Computed values

At the DFT-PBEsol level, Ti$_{4}$CuGaN$_{2}$ [P$\bar{6}$m2, no. 187] (remark: without LO-TO splitting) shows a highest zone-center phonon frequency of 614 cm-1.
According to PET-OMAD-S (machine-learned potential), Zn$_{2}$Al [Cmmm, no. 65] (remark: without LO-TO splitting) has a highest zone-center phonon frequency of 260 cm-1.
According to DFT-PBEsol, WRh2 [Cmcm] (remark: without LO-TO splitting) has a highest zone-center phonon frequency of 250 cm-1.
According to DFT-PBEsol, Rh2Cu3 [R-3m] (remark: without LO-TO splitting) has a highest zone-center phonon frequency of 259 cm-1.
According to DFT-PBEsol, MnFeAuAl$_{3}$ [I4/mmm, no. 139] (remark: without LO-TO splitting) has a highest zone-center phonon frequency of 378 cm-1.
According to DFT-PBEsol, Mo$_{2}$WAl [P4/mmm, no. 123] (remark: without LO-TO splitting) has a highest zone-center phonon frequency of 339 cm-1.
According to PET-OMAD-S (machine-learned potential), Sn$_{2}$GeSiO$_{8}$ [Cmm2, no. 35] (remark: without LO-TO splitting) has a highest zone-center phonon frequency of 805 cm-1.
At the DFT-PBEsol level, indium(III) phosphate [I4$_{1}$/amd, no. 141] (remark: without LO-TO splitting) shows a highest zone-center phonon frequency of 1027 cm-1.